At the mBEEF level, strontium silver oxide (SrAgO2) (P4/mmm) shows a V/N of 15.2 Å³ per atom.